Calculated properties

When Fe9Al2In (P-3m1) is calculated with r²SCAN, the density ρ is 7.317 g/cc, the average nearest-neighbor distance is 2.576 Å, the unit-cell edge length a is 5.243 Å, the c-axis length is 6.401 Å and the average of the 12 shortest interatomic distances from the In site is 2.645 Å.
When Ir2Pd2CoNi3Si4 (Fmm2) (shear strain of +0.75% between the [010] and [100] directions) is calculated with r2SCAN+SOC, the DOS within ~0.4 eV of EF is 0.492 states/eV per atom.
When LaPtSbO6 (P-31m) is calculated with HSE, the density ρ is 7.240 g/cc, the average nearest-neighbor distance is 2.032 Å, the unit-cell edge length a is 5.280 Å and the c-axis length is 10.48 Å.
We ran GGA-PBEsol on PdIrNi2Ge2 (P-6m2) and found that its DOS within ~0.2 eV of EF is 0.616 states/eV per atom.